Calculated properties

r2SCAN gives P_Si–Ti_Hf in zircon-type hafnium silicate (charge -3, C1 symmetry) a mean separation of the defect's phosphorus atom from 3 neighbouring oxygen atoms of 1.578 angstrom and a total spin magnetic moment of 2 μ_B.